Computed values

Compound; Space group; Method; Remark; Result
Ti-Mo compound TiMo3; Fm-3m, cubic; MACE-MPA-0 (machine-learned potential); without LO-TO splitting; ω_max(Γ) 260 cm^-1
MgTiPtIr; F-43m; WC; -; formation energy -0.7 eV per atom